Simulation summary

* Ga<sub>2</sub>AlSb<sub>3</sub> [I-4m2, no. 119]: r2SCAN rigidity modulus 34 GPa, modulus of elasticity in tension 84 GPa
* GaTi6N3 [P21/m]: r2SCAN rigidity modulus 90 GPa, modulus of elasticity in tension 230 GPa
* Y<sub>5</sub>Pd<sub>2</sub>Te<sub>2</sub> [Cmcm, no. 63]: r2SCAN rigidity modulus 27 GPa, modulus of elasticity in tension 70 GPa
* Ba<sub>16</sub>Cu<sub>15</sub>GaO<sub>24</sub> [Cm, no. 8]: r2SCAN rigidity modulus 17 GPa, modulus of elasticity in tension 45 GPa
* MoHg8As7P8 [P1]: r²SCAN+rVV10 rigidity modulus 11 GPa, modulus of elasticity in tension 29 GPa
* Bi<sub>2</sub>CoMnO<sub>6</sub> [C2/c, no. 15]: r²SCAN+U rigidity modulus 64 GPa, modulus of elasticity in tension 165 GPa
* Fe<sub>3</sub>AlSi<sub>2</sub> [P6/mmm, no. 191]: r2SCAN rigidity modulus 99 GPa, modulus of elasticity in tension 242 GPa
* Y<sub>3</sub>Ru<sub>2</sub>Au [P4/mmm, no. 123]: r2SCAN rigidity modulus 41 GPa, modulus of elasticity in tension 109 GPa
* Rb2AgIn7 [P4mm]: r2SCAN rigidity modulus 14 GPa, modulus of elasticity in tension 37 GPa
* MoB3 [R-3m]: PBEsol rigidity modulus 232 GPa, modulus of elasticity in tension 547 GPa
* Ni<sub>2</sub>V<sub>4</sub>O<sub>9</sub> [Cc, no. 9]: r2SCAN rigidity modulus 80 GPa, modulus of elasticity in tension 213 GPa
* Mn<sub>3</sub>CrSe<sub>6</sub> [R-3, no. 148]: r²SCAN+rVV10 rigidity modulus 28 GPa, modulus of elasticity in tension 71 GPa
* Ca<sub>3</sub>Se<sub>2</sub>S [Immm, no. 71]: r2SCAN rigidity modulus 38 GPa, modulus of elasticity in tension 93 GPa
* YCu2Si2 [I4/mmm]: r2SCAN rigidity modulus 80 GPa, modulus of elasticity in tension 198 GPa
* Rh<sub>2</sub>S<sub>3</sub> [Pbcn, no. 60]: r2SCAN rigidity modulus 87 GPa, modulus of elasticity in tension 222 GPa
* MgBeSi2P4 [I-42m]: r²SCAN+rVV10 rigidity modulus 53 GPa, modulus of elasticity in tension 132 GPa